| Crystal | Space group | System | Functional | Remark | Result |
|---|---|---|---|---|---|
| WCrSi4 | Cmmm | +1.6% equibiaxial strain in (001) | r2SCAN | - | density of states within about 0.2 eV of the Fermi level 0.078 states/eV per atom |
| GaAlO3 | R3c | uniaxial [1-100] strain of -0.5% | MACE-MPA-0 (machine-learned potential) | - | volume 9.3 Å³/atom |
| WMoO6 | Amm2 | -1.5% uniaxial strain along [010] | r2SCAN | - | energy relative to the unstrained cell 1.416 meV/atom; uniaxial stress, positive in tension -1.909 GPa |
| InScGaAlS6 | R3 | - | SevenNet-0 (machine-learned potential) | - | formation energy -0.96 eV/atom |
| Li2TaNbO6 | C2 | +1% uniaxial strain along [010], other dimensions held | PBE | - | hole mass (harmonic mean over directions) 1.633 m_e; energy relative to the unstrained cell 0.589 meV/atom; uniaxial stress, positive in tension 1.962 GPa |
| CaPdF6 | R-3 | -2% equibiaxial strain in (0001) | PBEsol | - | strain normal to the (0001) plane 1.513 % |
| MoSeTe | P-6m2 | P-6m2 atomic arrangement with 7% mixed pairs | PBE+D3(BJ) | doubtful: the gap is so narrow that the bands may be crossed or inverted | calculated band gap 0.05 eV |
| WSnSe4 | P-6m2 | -2.4% equibiaxial strain in (0001) | LDA | - | volume 21.6 Å³/atom |